First-principles data

1. nickel oxide (NiO) (Fm-3m, no. 225), (110)-oriented surface, 7.4 Å film: rigid-ion Morse (force field) (remark: not the ground state) surface formation energy 2.07 J m⁻²
2. MoNiSi (F-43m), (110) surface, 7.9 Å film: PET-OMat-S (machine-learned potential) surface formation energy 1.60 J m⁻²
3. TiIrO<sub>4</sub>(100) surface (Cmmm, no. 65), 6.4 Å film: PBE (remark: doubtful: it includes the strain energy of another functional's geometry) surface formation energy 1.09 J m⁻²
4. fluorite-type CoSi2 (Fm-3m), (110) surface, 3.8 Å film: PW91 (remark: doubtful: it includes the strain energy of another functional's geometry) surface formation energy 1.54 J m⁻²
5. rhombohedral perovskite cesium germanium bromide(11-20) surface, 16.0 Å film: PBE surface formation energy 0.04 J m⁻²
6. molybdenum (Mo), (001)-oriented surface, 6.3 Å film: PBE surface formation energy 3.19 J m⁻²; vs measured: Mo (Im-3m): mean surface energy 1.96 J/m² (solid-vapor, at the melting point)
7. tantalum pentoxide (Ta<sub>2</sub>O<sub>5</sub>) (Cmmm, no. 65), (010)-oriented surface, 13.1 Å film: PBE surface formation energy 0.61 J m⁻²
8. In<sub>2</sub>GaN<sub>2</sub>As(010) surface (Imm2, no. 44), 3.7 Å film: LDA (remark: doubtful: it includes the strain energy of another functional's geometry) surface formation energy 0.72 J m⁻²
9. rock-salt zinc oxide(110) surface (Fm-3m, no. 225), 10.7 Å film: PBE+D3 (remark: doubtful: it includes the strain energy of another functional's geometry) surface formation energy 1.81 J m⁻²
10. zinc-blende AlAs (F-43m), (110) surface, 10.0 Å film: PBE+D3 (remark: doubtful: it includes the strain energy of another functional's geometry) surface formation energy 0.95 J m⁻²
11. LaY<sub>2</sub>LuO<sub>6</sub>(11-20) surface (P3m1, no. 156), 7.4 Å film: PBEsol surface formation energy 1.26 J m⁻²
12. HfSnO<sub>4</sub>(010) surface (Cmmm, no. 65), 6.9 Å film: r²SCAN+rVV10 surface formation energy 1.36 J m⁻²